DFT results

Crystal	Symmetry	Functional	Result
RaGaAlO4	P321	r2SCAN shifted to the HSE06 gap	n(E ⊥ c) at 589 nm 1.74; refractive index at 589 nm for light polarized along c 1.73
ScMg2Cu	Cmcm	DFT-r2SCAN	unscreened Drude plasma frequency ħω_p 3.87 eV; minimum unscreened plasma energy over polarizations 3.81 eV; lowest-energy plasmon 11.81 eV; −ε′/ε″ (633 nm) 0.80; solar absorptance at zero transmittance 32 %; daylight transmittance of a 10 nm film 33 %
Na2MgH4	I41/acd	DFT-HSE06	calculated minimum direct band gap 4.66 eV; bandgap calculated with spin–orbit coupling (SOC) 4.53 eV
Mg2Zn4Ga5	Immm	DFT-r2SCAN	electric field gradient (EFG) Vzz at magnesium nuclei 0.54 ×10²¹ V/m²; ηQ(Mg) 0.02; absolute value of the nuclear quadrupole coupling constant of magnesium 2.59 MHz; highest ν_NQR(Mg) 0.777 MHz; electric field gradient (EFG) Vzz at zinc nuclei 1.94 ×10²¹ V/m²; ηQ(Zn) 0.66
AgGaI2Br2	P1	DFT-HSE06	calculated minimum direct band gap 3.59 eV; bandgap calculated with spin–orbit coupling (SOC) 3.37 eV; calculated min. direct gap (incl. SOC) 3.37 eV
Sc2Ni3Si	P63/mmc	DFT-r2SCAN	V/N 13.6 Å^3/atom
NiSnTeO6	P-31c	r2SCAN+U	calculated VBM–CBM gap 2.37 eV
Ba2Au4Sn3Bi	P-4m2	DFT-r2SCAN	5p-projected electron count per Ba site in the occupied bands 6.0; band center ε_5p − EF of occupied Ba states -13.78 eV; 5d-projected electron count per Au site in the occupied bands 9.7; band center ε_5d − EF of occupied Au states -4.73 eV; 5s-projected electron count per Sn site in the occupied bands 1.7; band center ε_5s − EF of occupied Sn states -7.26 eV
ScZr3C2	P-3m1	DFT-r2SCAN	minimum Zr–C interatomic distance 2.28 Å; minimum Sc–C interatomic distance 2.31 Å
C16H8Cl3Cu2N4S4Se4	P-1	r2SCAN+rVV10	B0 18 GPa
Y7C3OI6	Pmma	DFT-HSE06	calculated VBM–CBM gap 0.00 eV
Y2MgAu4Al3	P-4m2	DFT-r2SCAN	ε1 at 633 nm -8.2; imaginary part of the relative permittivity at 633 nm 10